Simulation summary

Calculations on Au<sub>3</sub>PSSe<sub>3</sub> in Cm, #8 with DFT (PBEsol) yield a computed band gap of 0.00 eV.
Calculations on Ge5Si3 in Cm (+2% biaxial strain in the (010) plane) with hybrid DFT (HSE06) yield a computed band gap of 0.85 eV.
Calculations on Ga<sub>3</sub>AlAs<sub>3</sub>Sb in R3m, #160 ([0001]–[1-100] shear strain: +3.6%) with hybrid DFT (HSE06) yield a computed band gap of 0.66 eV.
With DFT (r2SCAN), we obtain for L12 Pd<sub>3</sub>Sn ((111) biaxial strain, ε<sub>∥</sub> = +1.5%, ε<sub>⊥</sub> = 0) a computed band gap of 0.00 eV.
With hybrid DFT (HSE06), we obtain for Hf<sub>2</sub>TaNbGe<sub>2</sub> in Immm, #71 a computed band gap of 0.00 eV.
With HSEsol, we obtain for Co<sub>4</sub>Ni in Immm, #71 a computed band gap of 0.00 eV.
Calculations on Lu<sub>5</sub>C in R-3m, #166 with SG4 yield a computed band gap of 0.00 eV.
With DFT (PBEsol), we obtain for ordered Hf<sub>0.75</sub>Zr<sub>0.25</sub>Pd<sub>2</sub> in Immm, #71 a computed band gap of 0.00 eV.
Calculations on ordered W<sub>0.75</sub>Mo<sub>0.25</sub> in Pmm2, #25 with DFT-LDA yield a computed band gap of 0.00 eV.
Calculations on Ti3Co2PtGe3 in R32 with HSEsol yield a computed band gap of 0.00 eV.
With hybrid DFT (HSE06), we obtain for Zr2PdCu3In2 in P-4m2 a computed band gap of 0.00 eV.
With optB86b-vdW, we obtain for In<sub>2</sub>Ga<sub>2</sub>N<sub>3</sub>As in Pmm2, #25 ((010) biaxial strain, ε<sub>∥</sub> = +3.6%, ε<sub>⊥</sub> = 0) a computed band gap of 0.00 eV.